According to r2SCAN, PtCo3Rh [R3m] has a cell parameter a of 2.630 angstrom, a lattice parameter c of 31.62 angstrom, a theoretical density of 12.48 g/cc, an average nearest-neighbor distance ⟨dNN⟩ of 2.520 angstrom and a min. internuclear distance of 2.458 angstrom.